formula	space group	theory	lattice constant a [Å]	lattice constant c [Å]
Ca₂CuAl₇	P4mm	DFT-PBEsol	4.144	11.35